Simulation summary

(11-26) rhombohedral ordered PbSe0.5S0.5 surface [R-3m, No. 166] | DFT (r2SCAN) | surface energy per unit area: 0.3 J m-2
triclinic GaZnCd2Si2As5S [P1, No. 1] | HSEsol | volume per atom: 23 A^3/atom
monoclinic ordered Mg0.25Cd0.75Sb [Pc, No. 7], temperature: 300 | Boltzmann equation in r²SCAN+rVV10 | lattice thermal conductivity (κxx + κyy + κzz)/3 at 300 K (r2SCAN, BTE): 1.21 W/mK | r2SCAN BTE phonon thermal conductivity κph in the direction of poorest heat conduction at 300 K: 1.12 W/mK | lattice thermal conductivity anisotropy ratio κ_max/κ_min at 300 K (BTE, r2SCAN): 1.21 | mean relative phonon linewidth at 300 K (BTE, r2SCAN): 4.05 % | coherence fraction κC/(κP + κC) at 300 K from r2SCAN BTE calculations: 10.46 %
rhombohedral MgB2N2 [R-3m, No. 166] | DFT (r2SCAN) | formation energy per atom: -0.7 eV/atom
hexagonal Pt-Ga-Sn compound Pt2GaSn [P63/mmc, No. 194] | DFT (r2SCAN) | volume per atom: 18 A^3/atom
cubic lithium phosphide Li3P [Fm-3m, No. 225] | r²SCAN+rVV10 | G: 41 GPa | E-modulus: 96 GPa
tetragonal zirconium niobium nitride ZrNb12N [I4/mmm, No. 139] | DFT (r2SCAN) | formation energy per atom: -0.3 eV/atom
hexagonal titanium silicide Ti5Si3 [P63/mcm, No. 193], spin-orbit: if heavy | DFT (r2SCAN) | line resistivity at 8 nm linewidth and 300 K (square cross-section, r2SCAN with any spin-orbit coupling correction): 38.5 micro-ohm cm
rhombohedral lutetium protactinium oxide LuPaO4 [R-3m, No. 166], temperature: 300 | Boltzmann equation in r²SCAN | lattice thermal conductivity (κxx + κyy + κzz)/3 at 300 K (r2SCAN, BTE): 7.20 W/mK | r2SCAN BTE phonon thermal conductivity κph in the direction of poorest heat conduction at 300 K: 6.89 W/mK | lattice thermal conductivity anisotropy ratio κ_max/κ_min at 300 K (BTE, r2SCAN): 1.07 | mean relative phonon linewidth at 300 K (BTE, r2SCAN): 3.12 % | coherence fraction κC/(κP + κC) at 300 K from r2SCAN BTE calculations: 7.52 %
trigonal aluminum vanadium oxide AlVO4 [P3121, No. 152] | r²SCAN+D4 | formation energy per atom: -2.8 eV/atom
KPbSb [Pnma], (001) surface | DFT (r2SCAN) | surface energy per unit area: 0.2 J m-2
Cs2SnTe4 [Pnma] | r²SCAN+rVV10 | magnetization M: 0.0 μB per atom